Computed values

Compound & Case & Theory & Remark & Result \\
\hline
OH-terminated amorphous HfO2 (6.7 OH nm⁻²) & reaction O-H* + HfCp(NMe2)3 → O-Hf(C5H5)(NMe2)2* + HNMe2 (HfCp(NMe2)3 = (cyclopentadienyl)tris(dimethylamido)hafnium) at a full inhibitor layer of bis(dimethylamino)dimethylsilane (bound by SiMe2(NMe2)2 + H* → SiC4H12N* + C2H7N; 1.7 per nm²), 1.19 nm² supercell, gas pressure 10 Pa & transition-state theory on ωB97M-V//r2SCAN+rVV10 & not checked against measurements; one patch of a glass that a learned potential made; with estimated vibrations & Arrhenius activation energy of the reaction from the adsorbed state (250 °C) 1.65 eV; log10 of the rate constant of the reaction from the adsorbed state in s⁻¹ (250 °C) -7.8; log10 of the reaction probability per collision (250 °C) -19.0 \\
hydroxylated m-ZrO2(-111), bridging OH coverage 4.5 nm⁻² & reaction C2H3O2* + H2 → AcOH + H* at a full inhibitor layer of acetic acid (bound by AcOH + OH* → C2H3O2* + H2O; 4.5 per nm²), 1.33 nm² supercell, gas pressure 10 Pa & transition-state theory on rev-vdW-DF2//r2SCAN+rVV10 & r2SCAN+rVV10 missed its lab check on layers' densities and losses; an unconfirmed saddle; with estimated vibrations & Arrhenius activation energy of the reaction from the adsorbed state (250 °C) 1.06 eV; log10 of the rate constant of the reaction from the adsorbed state in s⁻¹ (250 °C) 2.6; log10 of the reaction probability per collision (250 °C) -18.3 \\
amorphous TiO2 with 4.1 OH per nm² & reaction O-H* + MoO2Cl2 → O-MoO2Cl* + HCl at a full inhibitor layer of 3-hexyne (bound by hexyne + H* → C6H11*; 2.7 per nm²), less one molecule per cell,, 1.46 nm² cell, gas at 10 Pa & transition-state theory on optB88-vdW//r2SCAN+rVV10 & not checked against measurements; an unconfirmed saddle; one patch of a glass that a learned potential made; with estimated vibrations & Arrhenius activation energy of the reaction from the adsorbed state (400 °C) 0.10 eV; log10 of the rate constant of the reaction from the adsorbed state in s⁻¹ (400 °C) 12.5; log10 of the reverse rate constant in s⁻¹ (400 °C) 12.7; log10 of the reaction probability per collision (400 °C) 0.0 \\
clean (0001) surface of ruthenium & reaction HfCp2Cl2 → Hf(C5H5)2Cl* + Cl* (HfCp2Cl2 = dichlorobis(cyclopentadienyl)hafnium) at a full inhibitor layer of bis(dimethylamino)dimethylsilane (bound by SiMe2(NMe2)2 → SiC6H17N2* + ½ H2; 1.9 per nm²), less one molecule per cell,, 1.57 nm² supercell, gas pressure 10 Pa & transition-state theory on rev-vdW-DF2//r2SCAN+rVV10 & not checked against measurements; from a constrained structure, not a true saddle; with estimated vibrations & Arrhenius activation energy of the reaction from the adsorbed state (250 °C) 0.77 eV; log10 of the rate constant of the reaction from the adsorbed state in s⁻¹ (250 °C) 5.7; log10 of the reverse rate constant in s⁻¹ (250 °C) 8.7; log10 of the forward rate per site in s⁻¹, ignoring the reverse reaction (250 °C) 1.1 \\
OH-terminated amorphous Al2O3 (7.2 OH nm⁻²) & reaction O-H* + AlMe3 → O-AlMe2* + CH4 (AlMe3 = trimethylaluminium) at a full inhibitor layer of acetic acid (bound by AcOH + OH* → C2H3O2* + H2O; 5.4 per nm²), less one molecule per cell,, 1.11 nm² supercell, gas pressure 10 Pa & transition-state theory on rev-vdW-DF2//r2SCAN+rVV10 & not checked against measurements; an unconfirmed saddle; one patch of a glass that a learned potential made; the reference layer relaxed to a lower form; the slab has a lower form; with estimated vibrations & Arrhenius activation energy of the reaction from the adsorbed state (250 °C) 0.97 eV; log10 of the rate constant of the reaction from the adsorbed state in s⁻¹ (250 °C) 3.7; log10 of the reverse rate constant in s⁻¹ (250 °C) -6.0; log10 of the reaction probability per collision (250 °C) -3.9 \\
OH-terminated amorphous SiO2 (4.1 OH nm⁻²) & reaction O-[C3H9Si]* + MoOF4 → O-MoOF3* + [C3H9Si]F at a full inhibitor layer of (dimethylamino)trimethylsilane (bound by SiMe3(NMe2) + H* → SiC3H9* + C2H7N; 2.8 per nm²), 1.45 nm² supercell, gas pressure 10 Pa & transition-state theory on ωB97M-V//r2SCAN+rVV10 & not checked against measurements; an unconfirmed saddle; one patch of a glass that a learned potential made; the slab has a lower form; with estimated vibrations & Arrhenius activation energy of the reaction from the adsorbed state (400 °C) 1.00 eV; log10 of the rate constant of the reaction from the adsorbed state in s⁻¹ (400 °C) 3.8; log10 of the reverse rate constant in s⁻¹ (400 °C) 2.3; log10 of the reaction probability per collision (400 °C) -9.5 \\
AlN(0001) with θ(NH2) = 0.75 and θ(NH3) = 0.25 per top-layer Al atom & reaction Mo(PhEt)2 → Mo(PhEt)* + PhEt (Mo(PhEt)2 = bis(ethylbenzene)molybdenum), 1.00 nm² supercell, gas pressure 10 Pa & transition-state theory on HSE06-D3(BJ)//r2SCAN+rVV10 & r2SCAN+rVV10 missed its lab check on sticking probabilities; a lower path may exist; from a constrained structure, not a true saddle; the polar slab has an unscreened field; with estimated vibrations & Arrhenius activation energy of the reaction from the adsorbed state (250 °C) 1.53 eV; log10 of the rate constant of the reaction from the adsorbed state in s⁻¹ (250 °C) -3.7 \\
clean (111) surface of copper & reaction HexSH → C6H13S* + H* (by S-H scission; HexSH = hexanethiol), 0.88 nm² supercell, gas pressure 10 Pa & transition-state theory on rev-vdW-DF2//r2SCAN+rVV10 & this method missed its lab check on sticking probabilities; crowded by its periodic images & Arrhenius activation energy of the reaction from the adsorbed state (250 °C) 0.35 eV; log10 of the rate constant of the reaction from the adsorbed state in s⁻¹ (250 °C) 9.9 \\
clean (0001) surface of cobalt & reaction [C2H3O2]* + MoCl5 → Cl* + [C2H3O2]MoCl4* at a full inhibitor layer of acetic acid (bound by AcOH → C2H3O2* + ½ H2; 6.8 per nm²), 1.47 nm² supercell, gas pressure 10 Pa & transition-state theory on optB88-vdW//r2SCAN+rVV10 & not checked against measurements; an unconfirmed saddle; each molecule is taken to wait as the bound ion; the adsorbed precursor is ionized, so this holds only at about one per cell; with estimated vibrations & Arrhenius activation energy of the reaction from the adsorbed state (400 °C) 1.89 eV; log10 of the rate constant of the reaction from the adsorbed state in s⁻¹ (400 °C) -2.0; log10 of the forward rate per site in s⁻¹, ignoring the reverse reaction (400 °C) -4.5 \\
clean TiN(100) & reaction Ru(EtCp)2 → C14H17Ru* + H* (by C-H scission, on the surface's metal atoms; Ru(EtCp)2 = bis(ethylcyclopentadienyl)ruthenium) at a full inhibitor layer of pivalic acid (bound by tBuCOOH → C5H9O2* + ½ H2; 3.9 per nm²), 1.78 nm² supercell, gas pressure 10 Pa & transition-state theory on rev-vdW-DF2//r2SCAN+rVV10 & not checked against measurements; from a constrained structure, not a true saddle; its electronic state is in doubt; the reference layer relaxed to a lower form; with estimated vibrations & Arrhenius activation energy of the reaction from the adsorbed state (250 °C) 3.03 eV; log10 of the rate constant of the reaction from the adsorbed state in s⁻¹ (250 °C) -15.7 \\
clean (110) surface of tungsten & reaction HfCp(NMe2)3 → C11H22HfN3* + H* (by C-H scission; HfCp(NMe2)3 = (cyclopentadienyl)tris(dimethylamido)hafnium) at a full inhibitor layer of (dimethylamino)trimethylsilane (bound by SiMe3(NMe2) → SiC5H14N* + ½ H2; 2.0 per nm²), less one molecule per cell,, 1.48 nm² supercell, gas pressure 10 Pa & transition-state theory on rev-vdW-DF2//r2SCAN+rVV10 & not checked against measurements; an unconfirmed saddle; with estimated vibrations & Arrhenius activation energy of the reaction from the adsorbed state (250 °C) 0.89 eV; log10 of the rate constant of the reaction from the adsorbed state in s⁻¹ (250 °C) 4.6; log10 of the reverse rate constant in s⁻¹ (250 °C) 0.2; log10 of the reaction probability per collision (250 °C) -0.9 \\
amorphous Si3N4 with surface densities of 4.3 NH2 and 4.3 NH per nm² & reaction N-H* + Ru(dmpd)2 → N-Ru(dmpd)* + Hdmpd (Ru(dmpd)2 = bis(2,4-dimethylpentadienyl)ruthenium) at a full inhibitor layer of acetylacetone (enol) (bound by Hacac + NH2* → C5H7O2* + NH3; 3.4 per nm²), less one molecule per cell,, 1.16 nm² supercell, gas pressure 10 Pa & transition-state theory on r2SCAN+rVV10 & not checked against measurements; a higher saddle may lie on the way; its edge-sharing tetrahedra may be unusually reactive; one patch of a glass that a learned potential made; the slab has a lower form; with estimated vibrations & Arrhenius activation energy of the reaction from the adsorbed state (250 °C) 2.58 eV; log10 of the prefactor of the reaction from the adsorbed state in s⁻¹ (250 °C) 12.9; log10 of the rate constant of the reaction from the adsorbed state in s⁻¹ (250 °C) -12.0; log10 of the reaction probability per collision (250 °C) -24.2 \\